First-principles data

With r2SCAN+rVV10, we obtain for Al/Cu(111) (single adatom) (remark: this method missed its lab check on barriers) a hopping diffusion barrier in the easiest direction of 0.049 eV.
Calculations on the decomposition AlCl3I* → AlCl3* + I* over Al-terminated γ-TiAl(110) with optB88-vdW//rev-vdW-DF2 (remark: the same calculation in rev-vdW-DF2 missed its lab check) yield an activation barrier from the adsorbed reactant of 0.76 eV.
With PBEsol, we obtain for Y/Mo co-substituted anatase TiO<sub>2</sub> with 2 Y and 1 Mo on the Ti sublattice per 8 f.u. (lowest-energy configuration found, zero stress, space group P1, axes of the ideal anatase cell with a ≤ b) (remark: not checked against measurements; the anatase cell is partly reconstructed; includes local shifts around the defects) a mean polar displacement of Ti along a of 0.003 Å, a mean polar displacement of Ti along b of 0.125 Å and a mean polar displacement of Ti along c of 0.011 Å.
With r2SCAN, we obtain for As on O's site in alpha-quartz SiO2 in P3221 (net spin 0 μB at charge +3 and 1 μB at charge +2) (remark: it has rearranged away from the named sites; an unsure charge correction; a lower state was found; this method missed its lab check) a transition level above valence band (+3/+2) of 0.33 eV and a transition level below conduction band (+3/+2) of 6.28 eV.
With transition-state theory on rev-vdW-DF2//r2SCAN+rVV10, we obtain for the reaction Hf(NMe2)4 → C8H23HfN4* + H* (by C-H scission; Hf(NMe2)4 = tetrakis(dimethylamido)hafnium) at a full inhibitor layer of ethanol (bound by EtOH → C2H5O* + ½ H2; 5.7 per nm²), less one molecule per cell, on clean Ru(0001) surface (10 Pa gas pressure, 1.57 nm² cell) (remark: not checked against measurements; an unconfirmed saddle; the inhibitors move aside, over an unknown barrier; with estimated vibrations) a Arrhenius activation energy of the reaction from the adsorbed state (250 °C) of 0.41 eV, a log10 of the rate constant of the reaction from the adsorbed state in s⁻¹ (250 °C) of 4.7, a log10 of the reverse rate constant in s⁻¹ (250 °C) of 7.8 and a log10 of the reaction probability per collision (250 °C) of -12.9.
Calculations on the reaction AlFI3* → AlI3* + F* on Al-terminated Al3Ti(110) with harmonic transition-state theory on rev-vdW-DF2 (remark: this method missed its lab check on barriers; the path may rise further; only an estimate, as no saddle converged; further bonds break past the saddle) yield a log10 of the forward rate constant in s⁻¹ (200 °C) of 3.7, a log10 of the forward rate constant in s⁻¹ (300 °C) of 5.3, a log10 of the forward rate constant in s⁻¹ (400 °C) of 6.4 and a log10 of the backward rate constant in s⁻¹ (300 °C, per site at unit coverages) of 0.5.
Calculations on MgNi6Ge6 in P6/mmm (r2SCAN structure) with r2SCAN+SOC + Boltzmann transport with a constant mean free path (remark: the same calculation in r2SCAN missed its lab check; so anisotropic that a polycrystal's value can lie far from the mean) yield an apparent carrier density from the size of the mean Hall coefficient at 295 K of 2.34 ×10²² cm⁻³ and a Hall mobility at 295 K per nm of mean free path of 2.02 cm²/(V s).
Calculations on Ti at the Mo(110)/TiN(111) coincidence interface with N-terminated TiN (substituting on the most compressed Mo site, one solute atom per 0.98 nm², matched at 14:13 surface cells, rotated by 0.8°, TiN strained by 0.2% and -2.7%) with r2SCAN (remark: not checked against measurements; an idealized interface, with no sites tried inside the TiN) yield a segregation energy from a substitutional site in bulk Mo (negative if bound) of -1.14 eV.
Calculations on the GeBr<sub>3</sub>⁻ + Cl dissociation channel of electron attachment to an isolated GeClBr<sub>3</sub> molecule with r2SCAN-D4//ωB97X-D3(BJ) (remark: not checked against measurements) yield a thermochemical threshold energy at 0 K of -0.17 eV.
Calculations on dissolved Sn in WSi2 in I4/mmm (rich limits set by the pure elements or spontaneous vacancies, ignoring other compounds) with r2SCAN (remark: this method missed its lab check; may not be converged with the cell's size; this route is in doubt) yield an equilibrium activation energy of diffusion by Si vacancies, from its most stable site (W-rich) of 1.92 eV and an equilibrium activation energy of diffusion by Si vacancies, from its most stable site (Si-rich) of 2.39 eV.
Calculations on polar orthorhombic (Pca21) ZrO2 with Ge on 6.25% of the cation sites (clamped to the polar phase's (111) plane at +2% biaxial strain, in its own lowest orientation, one quasi-random Zr30Ge2O64 cell) with r2SCAN (remark: not checked against measurements; the polar phase is strongly distorted; the best-oriented polar phase is strongly distorted) yield an energy relative to the polar Pca21 film of 0.0 meV per formula unit.
With optB88-vdW//r2SCAN+rVV10, we obtain for the reaction Si(nPr)(OMe)3 → Si(nPr)(OMe)2* + OMe* (Si(nPr)(OMe)3 = trimethoxy(propyl)silane) on clean W(110) surface (1.13 nm² of surface per supercell) (remark: not checked against measurements) a reaction energy (from the separated reactants to the adsorbed products, with the surface annealed) of -2.72 eV.